We ran r²SCAN on tetragonal BaAgAu2Sn (I-4m2, tetragonal) and found that its D(EF) is 0.42 per eV per atom.